Simulation summary

Ce on Ge's site in cristobalite-like GeSe2 (space group I-42d) was studied in HSE06 (remark: this charge state isn't settled), where its distance from the Ce atom to its nearest neighbour, Se (charge +1) equals 2.74 Å, its displacement of the Ce atom from the lattice site (charge +1) equals 2.46 Å, its distance from the Ce atom to its nearest neighbour, Se (charge -1) equals 2.79 Å, its displacement of the Ce atom from the lattice site (charge -1) equals 1.05 Å, its distance from the Ce atom to its nearest neighbour, Se (charge -3) equals 2.83 Å and its displacement of the Ce atom from the lattice site (charge -3) equals 0.29 Å.